Simulation summary

gas-phase adduct of TaClF4 with HCl preceding protonolysis to TaCl2F3 and HF, singlet spin state; ωB97X-D3(BJ); distance between the Ta and F atoms whose bond is broken in the reaction: 1.88 Å; Mayer bond order of the reaction's scissile Ta–F bond: 1.00; distance between the H and Cl atoms whose bond is broken in the reaction: 1.29 Å; Mayer bond order of the reaction's scissile H–Cl bond: 0.95; Ta-Cl bond distance (bond that forms during the reaction): 2.82 Å; Ta-Cl Mayer bond order (bond formed by the reaction): 0.27